First-principles data

Fe2B3 [Cmcm, no. 63]; r2SCAN; ΔHf: -0.10 eV/atom
NiSi2Sb [C2/m, no. 12]; r2SCAN+rVV10; density ρ: 5.55 g/cm3; E_hull (compound itself excluded from the hull): 45 meV per atom; cohesive energy per atom: 4.56 eV/atom; electronic DOS g(EF): 0.24 per eV per atom